DFT results

According to PBEsol + Boltzmann transport with a constant mean free path, AlMgSi [Pnma] (r2SCAN structure, axes b < a < c) (remark: the same calculation in r2SCAN missed its lab check; so anisotropic that a polycrystal's value can lie far from the mean) has an apparent carrier density 1/(e·abs(⟨R_H⟩)) at 295 K of 4.84 ×10²² cm⁻³ and a μ_H/λ at 295 K (mean free path λ in nm) of 0.922 cm² V⁻¹ s⁻¹.

At the LAK + Boltzmann transport with a constant mean free path level, Zr3O [R32] (r2SCAN structure) (remark: the same calculation in r2SCAN missed its lab check; so anisotropic that a polycrystal's value can lie far from the mean) shows an apparent carrier density 1/(e·abs(⟨R_H⟩)) at 295 K of 0.785 ×10²² cm⁻³ and a μ_H/λ at 295 K (mean free path λ in nm) of 1.76 cm² V⁻¹ s⁻¹.

According to HSE06 + Boltzmann transport with a constant mean free path, Ta3PbS6 [P63/mcm] (r2SCAN structure) (remark: the same calculation in r2SCAN missed its lab check; so anisotropic that a polycrystal's value can lie far from the mean) has an apparent carrier density 1/(e·abs(⟨R_H⟩)) at 295 K of 0.540 ×10²² cm⁻³ and a μ_H/λ at 295 K (mean free path λ in nm) of 2.97 cm² V⁻¹ s⁻¹.

At the r2SCAN + Boltzmann transport with a constant mean free path level, NbZrP [Pnma] (r2SCAN structure, axes b < a < c) (remark: this method missed its lab check; the bands' parts of the mean Hall coefficient nearly cancel, so unequal scattering could change even its sign) shows an apparent carrier density 1/(e·abs(⟨R_H⟩)) at 295 K of 1.51 ×10²² cm⁻³ and a μ_H/λ at 295 K (mean free path λ in nm) of 2.12 cm² V⁻¹ s⁻¹.

According to LAK + Boltzmann transport with a constant mean free path, ThCr2Si2-type BaRu2As2 [I4/mmm] (r2SCAN structure) (remark: the same calculation in r2SCAN missed its lab check) has an apparent carrier density 1/(e·abs(⟨R_H⟩)) at 295 K of 2.17 ×10²² cm⁻³ and a μ_H/λ at 295 K (mean free path λ in nm) of 1.08 cm² V⁻¹ s⁻¹.

According to r2SCAN + Boltzmann transport with a constant mean free path, ZnNiLa [P-62m] (r2SCAN structure) (remark: this method missed its lab check; the bands' parts of the mean Hall coefficient nearly cancel, so unequal scattering could change even its sign) has an apparent carrier density 1/(e·abs(⟨R_H⟩)) at 295 K of 19.8 ×10²² cm⁻³ and a μ_H/λ at 295 K (mean free path λ in nm) of 0.211 cm² V⁻¹ s⁻¹.

At the HSE06 + Boltzmann transport with a constant mean free path level, RhZrGe [Pnma] (r2SCAN structure, axes b < a < c) (remark: the same calculation in r2SCAN missed its lab check) shows an apparent carrier density 1/(e·abs(⟨R_H⟩)) at 295 K of 13.1 ×10²² cm⁻³ and a μ_H/λ at 295 K (mean free path λ in nm) of 0.274 cm² V⁻¹ s⁻¹.

According to r2SCAN with spin–orbit coupling + Boltzmann transport with a constant mean free path, AgHf2 [I4/mmm] (r2SCAN structure) (remark: the same calculation in r2SCAN missed its lab check) has an apparent carrier density 1/(e·abs(⟨R_H⟩)) at 295 K of 1.24 ×10²² cm⁻³ and a μ_H/λ at 295 K (mean free path λ in nm) of 2.35 cm² V⁻¹ s⁻¹.